{"formula": "inverse perovskite Yb3AlC", "xc": "SevenNet-0 (machine-learned potential)", "ΔEf [eV/atom]": 0.14}
{"formula": "KHgN3O6", "sg": "R3", "xc": "BEEF-vdW", "electron effective mass m* [m₀]": 0.42}
{"formula": "BaRh3Sn2", "sg": "P6/mmm", "case": "-3% biaxial strain in (11-20), no Poisson relaxation", "xc": "PBEsol", "DOS within ~0.2 eV of EF [states/eV per atom]": 0.305, "strain energy per atom [meV per atom]": 39.78, "average in-plane normal stress (+ tensile, − compressive) [GPa]": -11.22}
{"formula": "Sc4Au3Cu", "sg": "P4/mmm", "case": "ε_biax = +0.75% in the (001) plane", "xc": "PBEsol", "remark": "doubtful", "strain energy per atom [meV per atom]": 0.927}
{"formula": "ordered Ga0.2Al0.8N", "sg": "Imm2", "case": "fixed InAl4N5 cell", "xc": "PET-OMAD-S (machine-learned potential)", "G_Hill [GPa]": 107.8, "Young's modulus (Voigt–Reuss–Hill average) [GPa]": 260.4, "Hill-averaged Poisson ratio": 0.207, "polycrystalline longitudinal elastic wave velocity vl [km s⁻¹]": 8.981, "transverse acoustic velocity vT in polycrystalline form [km s⁻¹]": 5.456, "Debye temperature derived from elastic moduli [K]": 798.5}
{"formula": "SrLaVO4", "sg": "I4mm", "xc": "r2SCAN", "calculated VBM–CBM gap [eV]": 0.00}
{"formula": "Ga2B2P3Sb", "sg": "R3m", "xc": "r2SCAN", "density ρ [g/cm^3]": 4.443, "mean NN distance [Å]": 2.118, "a-axis lattice constant [Å]": 3.665, "unit cell dimension c [Å]": 36.23, "average first-shell bond length around the Ga site [Å]": 2.299}
{"formula": "Ba2AuO2Br", "sg": "R-3m", "xc": "vdW-DF", "remark": "doubtful", "hole effective mass mh* harmonically averaged over directions [m₀]": 4.211}
{"formula": "Co4FePtNi12", "sg": "P-1", "xc": "r2SCAN", "DOS within ~0.4 eV of EF [states/eV per atom]": 0.932, "spin polarization around the Fermi energy [%]": -70.03, "largest on-site spin moment [Bohr magnetons]": 3.091}
{"formula": "CuNCO", "sg": "Cm", "case": "+1.2% uniaxial strain along [010]", "xc": "HSE06", "calculated VBM–CBM gap [eV]": 3.95}
{"formula": "La2Hf2O5Se2", "sg": "I4/mmm", "case": "ε_biax = +1.5% in the (001) plane", "xc": "PBEsol", "volume per atom [Å³/atom]": 18.3}
{"formula": "Hf4Zr2FeAs2", "sg": "Amm2", "case": "uniaxial strain ε = -2% along [010]", "xc": "r2SCAN", "DOS within ~0.2 eV of EF [states/eV per atom]": 0.839, "strain energy per atom [meV per atom]": 4.339, "stress along the uniaxial loading direction (positive for tension) [GPa]": -3.269}
{"formula": "K3Mg2F7", "sg": "I4/mmm", "xc": "r2SCAN", "electron effective mass m* [m₀]": 0.61}
{"formula": "TiIrCoAl", "sg": "F-43m", "xc": "r2SCAN", "bulk modulus B0 [GPa]": 208}
{"formula": "La2TiZnAs2O2", "sg": "P-4m2", "case": "uniaxial strain ε = -1.5% along [100]", "xc": "PET-MAD-S 1.6 (machine-learned potential)", "volume per atom [Å³/atom]": 19.0}
{"formula": "ScRh4In3", "sg": "R-3m", "xc": "PBEsol", "remark": "without LO-TO splitting", "top zone-centre optical mode [cm⁻¹]": 236}
{"formula": "Li2CaMgBr6", "sg": "R3", "case": "fixed Li2CaMgCl6 cell", "xc": "SevenNet-l3i5 (machine-learned potential)", "elastic modulus C44 [GPa]": 19.67, "Hill-averaged Poisson ratio": 0.361, "polycrystalline longitudinal elastic wave velocity vl [km s⁻¹]": 4.319, "transverse acoustic velocity vT in polycrystalline form [km s⁻¹]": 2.015, "Debye temperature derived from elastic moduli [K]": 240.6}
{"formula": "ordered Cd0.5Zn0.5Te", "sg": "R3m", "xc": "PBEsol", "softest optical mode frequency at q = 0 (negative if unstable) [cm⁻¹]": 33.76}
{"formula": "V2ZrTiSi4", "sg": "Pm", "xc": "r2SCAN", "ΔEf [eV/atom]": -0.57}
{"formula": "K2BaCd2S4", "sg": "C2/m", "xc": "PBEsol", "ΔEf [eV/atom]": -1.16}
{"formula": "V4W5", "sg": "I4/mmm", "xc": "PET-OMat-S (machine-learned potential)", "softest optical mode frequency at q = 0 (negative if unstable) [cm⁻¹]": 112.2}
{"formula": "CuTeAsSe", "sg": "R3m", "xc": "PBEsol", "volume per atom [Å³/atom]": 25.1}
{"formula": "Nb2AlGa", "sg": "P2/c", "xc": "PBEsol", "DOS within ~0.4 eV of EF [states/eV per atom]": 0.356}
{"formula": "IrCu11", "sg": "P-62m", "case": "ε_biax = +1.5% in the (11-20) plane", "xc": "r2SCAN", "volume per atom [Å³/atom]": 12.0}
{"formula": "Cd2HgZnS4", "sg": "Pm", "case": "+1.5% biaxial strain in the (001) plane", "xc": "r2SCAN", "calculated VBM–CBM gap [eV]": 1.13}
{"formula": "Ga6Al2Se5S3", "sg": "P3m1", "case": "pressure: 3 GPa", "xc": "HSE06+D3", "volume per atom [Å³/atom]": 21.9}
{"formula": "SiC", "sg": "P3m1", "case": "ε_biax = +2% in the (11-20) plane", "xc": "GFN1-xTB (tight binding)", "hole effective mass mh* harmonically averaged over directions [m₀]": 0.926, "strain energy per atom [meV per atom]": 12.62, "average in-plane normal stress (+ tensile, − compressive) [GPa]": 8.717, "experiment": "unstrained SiC (alpha, wurtzite, P63mc): hole mass = 1 m_e (300 K)"}
{"formula": "AtIBr2", "sg": "Cmc2_1", "case": "pressure: 4 GPa", "xc": "HSE06+D3(BJ)", "remark": "doubtful: this method may have relaxed the cell to another structure than the given one", "calculated VBM–CBM gap [eV]": 1.53}
{"formula": "HfGe2Si3N8", "sg": "Cc", "xc": "r2SCAN", "softest optical mode frequency at q = 0 (negative if unstable) [cm⁻¹]": 94.05, "mean high-frequency relative permittivity": 4.637, "zero-frequency electronic refractive index (directional average)": 2.153}
{"formula": "rocksalt NpTe", "xc": "LDA", "magnetic moment per atom [μB per atom]": 2.12}
{"formula": "CaHfN2", "sg": "P4/nmm", "xc": "LDA", "remark": "doubtful", "electron effective mass m* [m₀]": 0.33}
{"formula": "Zn3STe2", "sg": "C222", "case": "ε_biax = -1.5% in the (001) plane", "xc": "r2SCAN", "strain energy per atom [meV per atom]": 3.701, "average in-plane normal stress (+ tensile, − compressive) [GPa]": -1.639}